DFT results

orthorhombic vanadium(V) oxide [Pmmn, #59], two-dimensional structure, 2-layer | HSE06 | electron affinity: 6.4 eV [expt.: V2O5 (Pmmn): electron affinity = 6.46 eV]
chalcopyrite AgInSe2 [I-42d], (110) surface, 8.6 Å film | HSEsol | electron affinity: 4.4 eV
(10-10) wurtzite indium antimonide surface [P6₃mc, #186], thickness t = 8.0 Å | WC | electron affinity: 3.8 eV [expt.: InSb (phase not stated): electron affinity = 4.59 eV (77 K)]
AlTaO₄ (aluminum tantalate), (001)-oriented slab, thickness: approx. 10 Å | PBEsol | electron affinity: 3.8 eV
InAlSb2 [P3m1], (11-20) surface, 6.7 Å film | revPBE | electron affinity: 4.1 eV
2H-WSSe, two-dimensional structure, 3-layer | LDA (remark: doubtful) | electron affinity: 3.6 eV
(001) BC8 carbon surface, d_slab = 4.5 Å, hydrogen termination | PBEsol | electron affinity: 1.1 eV
(010) TiGeO₄ surface [Cmmm, #65], thickness t = 13.0 Å | WC | electron affinity: 6.4 eV